According to ωB97M-V//ωB97X-D3(BJ), the product complex of the gas-phase ligand exchange TaF5 + SiCl(CH3)3 → TaClF4 + SiF(CH3)3 (singlet) (remark: not checked against measurements) has an enthalpy at 298 K relative to the separated reactants of -76.3 kJ/mol.
At the PW6B95-D3(BJ)//ωB97X-D3(BJ) level, an intermediate of the gas-phase oxidative addition Ru(CH2CHCH2)2 + Si2H6 → Ru(CH2CHCH2)2(SiH3)2 (singlet, with both the old and the new bonds) (remark: not checked against measurements) shows an enthalpy at 298 K relative to the separated reactants of -173.4 kJ/mol.
According to PBE0-D3(BJ)//ωB97X-D3(BJ), the encounter complex for gas-phase conversion of Rh(CH3)Cl2 and Al(CH3)3 into Rh(CH3)2Cl and Al(CH3)2Cl by ligand exchange (triplet state) (remark: not checked against measurements) has an enthalpy at 298 K relative to the separated reactants of -61.1 kJ/mol.
At the ωB97M-V//ωB97X-D3(BJ) level, an intermediate of the gas-phase abstraction Ti(N(CH3)2)2Cl2 + H → Ti(N(CH3)2)2Cl + HCl (doublet, with both the old and the new bonds, off the path) (remark: not checked against measurements) shows an enthalpy at 298 K relative to the separated reactants of -47.6 kJ/mol.
At the r2SCAN-D4//ωB97X-D3(BJ) level, the CuCl···HBr precursor complex on the gas-phase protolysis pathway to CuBr + HCl (multiplicity = 1) (remark: not checked against measurements) shows an enthalpy at 298 K relative to the separated reactants of -103.2 kJ/mol.
According to PBE0-D3(BJ)//ωB97X-D3(BJ), the encounter complex for gas-phase conversion of AlH(CH3)Cl and BH3 into AlH2Cl and BH2CH3 by ligand exchange (multiplicity = 1) (remark: not checked against measurements) has an enthalpy at 298 K relative to the separated reactants of -178.2 kJ/mol.
According to ωB97M-V//ωB97X-D3(BJ), the product complex of the gas-phase ligand exchange Pt(CH3)2(cod) + BCl3 → Pt(CH3)(cod)Cl + BCl2CH3 (singlet; cod: 1,5-cyclooctadiene) (remark: not checked against measurements) has an enthalpy at 298 K relative to the separated reactants of -91.9 kJ/mol.